Computed values

Formula & Space group & System & Theory & Remark & Result \\
\hline
4-layer stack of H-MoTe2 in AbA BcB CbC AcA stacking & - & stacking order: bottom → top, anions: uppercase & rev-vdW-DF2 & not checked against measurements & van der Waals gap between the facing atomic planes of layers 1 and 2 from the bottom 3.440 Å; van der Waals gap between the facing atomic planes of layers 2 and 3 from the bottom 3.403 Å; van der Waals gap between the facing atomic planes of layers 3 and 4 from the bottom 3.440 Å \\
gas-phase dissociation MgCpBr⁺ → MgBr⁺ + Cp & - & - & ωB97M-V//ωB97X-D3(BJ) & not checked against measurements & dissociation energy (T = 0 K) 2.38 eV \\
gas-phase reaction [BCl2Br]2 → 2 BCl2Br & - & - & r²SCAN-D4//PBE0-D3(BJ) & not checked against measurements; the dimer is a loose pair & dissociation enthalpy at 298 K 7.7 kJ/mol \\
alpha-aluminum(III) oxide & - & Se-for-O substitution (SeO), total magnetic moment 1 μB for q = +3 and 0 μB for q = +2, metastable configuration at q = +3 & HSE06 hybrid DFT & one charge is never the lowest (negative U); such values missed their lab check & energy released on relaxing charge state +3 from the equilibrium geometry of charge state +2 to its own 1.25 eV; dimensionless Huang–Rhys coupling constant S for the defect relaxing in charge state +3 from its charge +2 geometry 27; effective phonon energy ħΩ in charge state +3, along the +3/+2 configuration coordinate 36 meV; energy released on relaxing charge state +2 from the equilibrium geometry of charge state +3 to its own 1.54 eV; dimensionless Huang–Rhys coupling constant S for the defect relaxing in charge state +2 from its charge +3 geometry 32; effective phonon energy ħΩ in charge state +2, along the +3/+2 configuration coordinate 40 meV \\
surface reaction Al(CH$_3$CH(CH$_2$)CH$_3$)2I(ads) → Al(CH$_3$CH(CH$_2$)CH$_3$)2(ads) + I(ads) on Al$_3$Ta(110) with Al termination & - & - & r²SCAN+rVV10//rev-vdW-DF2 & the same calculation in rev-vdW-DF2 missed its lab check; a lower path, on which other bonds change too, may exist & forward barrier E$_a$,fwd, referenced to the adsorbed reactant 0.81 eV; saddle-point energy with respect to the gaseous reactant -1.03 eV \\
three-pulse thermal ALD process for RhAl with RhF$_6$ first, Al(CH$_3$)$_2$Cl second and H$_2$ third on Al- and Rh-co-terminated RhAl(110) & - & doses: 10 Pa for 2 s then 100 Pa for 10 s then 100 Pa for 10 s, with 5 s purges & a mean-field microkinetic model on optB88-vdW//rev-vdW-DF2 (worse than guessing on published processes) & this model missed its lab check; saturation is unsure, as dense layers rebuild the surface; self-limited growth & net Al GPC at 100 °C 2.9 atoms/nm²; net Rh GPC at 100 °C 2.9 atoms/nm² \\
hydroxylated β-Ga$_2$O$_3$(010) with 5.8 terminal and 5.8 bridging OH/nm² & - & reaction O-H* + MoO2Cl2 → O-MoO2Cl* + HCl (first ligand exchange), in-plane supercell area 1.37 nm² & ωB97M-V//r²SCAN+rVV10 & r2SCAN+rVV10 missed its lab check on barriers; a higher saddle may lie on the way & ΔE‡ (from the adsorbed state) 1.25 eV; ΔE$_{TS}$ with reactants at infinite separation as reference -0.50 eV; reverse activation energy from the adsorbed products 0.78 eV \\
CH$_3$NH* decomposition to CH$_3$N* + H* over Mo/N-terminated β-Mo$_2$N(001) & - & - & harmonic transition-state theory on RPBE//rev-vdW-DF2 & - & log10(k$_1$/s⁻¹), forward step, T = 200 °C 1.2; log10(k$_1$/s⁻¹), forward step, T = 300 °C 3.3; log10(k$_1$/s⁻¹), forward step, T = 400 °C 4.8; log10 of the reverse rate constant in s⁻¹ at 300 °C, per site at unit coverages 0.0 \\
Ga-doped anatase TiO$_2$ (3 Ga substituting for Ti and 1 interstitial Ga per 12 formula units) & - & lowest-energy configuration found, relaxed to zero stress, space group P1, parent anatase axes with a ≤ b, single domain at 0 K and constant strain & DFT (PBEsol) & the same calculation in r2SCAN+rVV10 missed its lab check & relative permittivity ε$_r$ in the a direction from the D–E chord between ±1 MV/cm 52.5; change in a-axis polarization from 0 to 1 MV/cm for the field polarity with the smaller response 4.36 μC cm⁻²; energy storage density (ESD) at 1 MV/cm in the stiffer of the ±a directions 2.07 J/cm³; dielectric polarisation induced along a by a 1 MV cm⁻¹ field in the higher-permittivity sense 4.77 μC cm⁻²; energy stored per unit volume at 1 MV/cm along a, in the more easily polarised sense 2.30 J/cm³ \\
gaseous RhCl2(NH2) & - & name: amidodichlororhodium & ωB97M-V//ωB97X-D3(BJ) & a ground state's spin is unsure & Rh 4d character of the vertically ionized orbital 68 %; Cl 3p character of the vertically ionized orbital 27 %; Rh 5s character of the vertically ionized orbital 4 %; RMS radius of the orbital vacated by vertical ionization 1.5 Å \\
Cu interstitial in a-HfO$_2$ & - & charge q = +1, E$_F$ − E$_{VBM}$ = E$_g$/2, mean of the per-cell minimum-energy sites & PBEsol on r²SCAN geometries & not checked against measurements; a learned potential made the glass; the glass settled further in some cells & solution energy referenced to bulk Cu 0.84 eV; solution energy relative to a free copper atom -3.24 eV \\
second intermediate in the aqueous cleavage of the Si-O bond of Si(OH)3-OZr(OH)3 (a cluster model of a silicate of Zr) by acid hydrolysis with H3O⁺ & - & 3 further explicit waters, etchant at 1 mol/L, associative path; at this point: adduct & ωB97M-V/SMD//B3LYP-D4 & - & Wiberg bond index of the Si–O bond to the leaving group 0.44; central Si atomic charge (IAO) 1.88 e; IAO charge on the leaving O -0.83 e \\
non-crystalline In-Zn oxide of metal composition In:Zn = 1:3 & - & melt-quench model no. 4, without defects & LAK ΔSCF on r²SCAN geometries & such values missed their lab check; a learned potential made the glass & shift in the average binding-energy separation (O 1s minus In 3d) with respect to crystalline In$_2$O$_3$ 0.01 eV; shift in the average binding-energy separation (O 1s minus Zn 2p) with respect to crystalline ZnO -0.53 eV \\
the gas-phase silylation In(CH3)3 + SiHCl3 → In(SiCl3)(CH3)2 + CH4 & - & - & transition-state theory with Eckart tunneling on ωB97M-V//ωB97X-D3(BJ) & not checked against measurements & log10 k at 100 °C (high-pressure limit, k in cm³ molecule⁻¹ s⁻¹) -33.2; log10 k at 200 °C (high-pressure limit, k in cm³ molecule⁻¹ s⁻¹) -29.5; log10 k at 300 °C (high-pressure limit, k in cm³ molecule⁻¹ s⁻¹) -27.0; log10 k at 400 °C (high-pressure limit, k in cm³ molecule⁻¹ s⁻¹) -25.2 \\
gaseous HfCl3(OH) & - & name: trichloro(hydroxo)hafnium & ωB97X-D3(BJ) & - & q$_{Hirshfeld}$(Hf) 0.72 e; Hirshfeld charge on each Cl atom -0.19 e; charge on the hydroxy group from Hirshfeld population analysis -0.15 e \\
hexagonal elemental ruthenium & P6$_3$/mmc & interstitial Cl atom ($\mathrm{Cl_{i}}$) & LAK + defect scattering theory & - & direction-averaged residual resistivity per atomic percent in the dilute limit 9.32 μΩ cm per at.% \\